Cs2Li2ZrSe4 [C222] was studied in vdW-DF2, where its formation enthalpy equals -1.58 eV atom⁻¹. Within r2SCAN meta-GGA, KNa2POS3 [Cm] (+4.5% biaxial strain in the (001) plane, other dimensions held) is found to have a lowest zone-center optical phonon frequency (negative if imaginary) of 63.24 cm-1, an average high-frequency dielectric constant of 3.077 and a long-wavelength index of refraction (isotropic average) of 1.754. Within HSE12s, trigonal ZrSn2S3Te3 [P3m1, #156] is found to have a D(E) averaged from about 0.2 eV below to about 0.2 eV above EF of 0.152 states/eV per atom. Within rev-vdW-DF2, monoclinic CsK2TlF4 (cesium potassium thallium fluoride) [Cm, #8] (remark: doubtful: it includes the strain energy of another functional's geometry) is found to have a formation enthalpy of -2.55 eV atom⁻¹. Within r2SCAN meta-GGA, rhombohedral Lu2MgGeO6 [R3, #146] (+1.2% biaxial strain in the (0001) plane) is found to have a low-frequency dielectric constant of 14.2. Within r2SCAN meta-GGA, TaMo3CN [Imm2] is found to have a dimensionless electron–phonon coupling λel-ph of 0.442 and an electronic mean free path ℓ at 300 K of 5.294 nm. Within SevenNet-0 (machine-learned potential), orthorhombic ordered Ga0.25In0.5Al0.25N [Cmmm, #65] (on the lattice of ScIn2AlN4) is found to have a lowest zone-center optical phonon frequency (negative if imaginary) of -236.5 cm-1. Within SCAN, cubic AgPdP (silver palladium phosphide) [F-43m, #216] is found to have a D(E) averaged from about 0.2 eV below to about 0.2 eV above EF of 0.512 states/eV per atom and a Fermi-surface average of vF of 7.723 10⁵ m/s.